DFT results

crystal & space group & case & functional & remark & result \\
\hline
AlInP2 & P-4m2 & - & DFT (LDA) & - & volume 22.3 Å^3/atom \\
B20 RhGe & P213 & (001) surface, 7.3 Å film & DFT-PBE & doubtful: it includes the strain energy of another functional's geometry & specific surface energy 1.01 J/m^2 \\